With HSE, we obtain for TaNiP(010) in Pnma, No. 62 (film 5.3 angstroms in thickness) a work function of 4.55 eV.

With HSE, we obtain for CsCuS4 in P2_12_12_1, No. 19 a theoretical widest gap near the Fermi level of 2.938 eV and a theoretical gap between filled and empty levels of 2.938 eV.

Calculations on a neutral Zn vacancy (site 2 of 4) in Mg3IrZn8 in Cm (36-atom cell) with r2SCAN-L yield a density of states within about 0.4 eV of the Fermi level of 0.221 states/eV per atom.

Calculations on Fe2PdNi(100) in I4/mmm, No. 139 (film 3.6 angstroms in thickness) with HSEsol yield a theoretical band gap of 0.00 eV.

Calculations on a neutral Mg vacancy (site 2 of 3) in Mg6CdZnS8 in P4/mmm (32-atom cell, from the pure elements) with GGA-PBEsol yield a defect formation energy of 5.06 eV.

With GGA-PBEsol, we obtain for Zn3HgS2Se2 in C2, No. 5 a longitudinal speed of sound in a polycrystal of 4.202 km/s, a transverse speed of sound in a polycrystal of 2.132 km/s and an elastic Debye temperature of 253.1 K.

Calculations on YGa3Al2(11-20) in P-3m1, No. 164 (film 11.3 angstroms in thickness) with r²SCAN yield a mean distance to the nearest neighbour of 2.714 Å, a distance between the film's outermost nuclei of 9.179 Å and a shortest distance between two atoms of 2.583 Å.

With PBEsol+DMFT, we obtain for Ba2RuInO6 in Fm-3m (remark: not the ground state) a largest lasting moment of a d shell in the paramagnet of 2.394 μB and a largest instantaneous moment of a d shell of 2.703 μB.

Calculations on Cd5HgTe6(100) in C2, No. 5 (film 13.8 angstroms in thickness) with GGA-PBEsol yield an electron affinity of 4.13 eV.

With HSE03+SOC, we obtain for LaRuGe3(100) in I4mm, No. 107 (film 8.8 angstroms in thickness) a work function of 4.06 eV.

Calculations on GaBiO4 in Cmmm, No. 65 with r²SCAN yield a shear modulus (Hill average) of 82.57 GPa, a Young's modulus (Hill average) of 215.1 GPa, a Poisson's ratio (Hill average) of 0.302, a longitudinal speed of sound in a polycrystal of 6.029 km/s, a transverse speed of sound in a polycrystal of 3.208 km/s and an elastic Debye temperature of 468.5 K.

Calculations on Sc3HfCu2(110) in P4mm, No. 99 (film 4.5 angstroms in thickness) with GGA-PBEsol yield a work function of 3.37 eV.

Calculations on a hafnium atom occupying a gold lattice site in Au3Cu in Pm-3m, No. 221 (16.7% Hf doping) with MS-B86bl yield a density of states within about 0.4 eV of the Fermi level of 0.509 states/eV per atom.

With GGA-PBEsol, we obtain for an arsenic atom occupying a tellurium lattice site (site 5 of 6) in a sheet of Bi2SbGaTe6 (1-in-12 replacement) a theoretical gap between filled and empty levels of 0.000 eV.

With GGA-PBEsol, we obtain for MgHgS2 in Pna2_1, No. 33 a mean electron mass of 0.17 m_e.

With GGA-PBEsol, we obtain for Sn4OF6(010) in P2_12_12_1, No. 19 (film 10.7 angstroms in thickness) an electron affinity of 2.43 eV.